Calculated properties

We ran r2SCAN+rVV10 on one Mo atom coadsorbed with 0.25 monolayer of N on Rh(111) (remark: not checked against measurements; the slab's magnetism may be an artefact; the added element's arrangement is assumed) and found that its hopping barrier along the easiest diffusion direction is 1.038 eV.